Calculated properties

Within r2SCAN, Zn2C [P42/mnm] is found to have a D(E) averaged from about 0.2 eV below to about 0.2 eV above E_F of 0.082 states/eV per atom.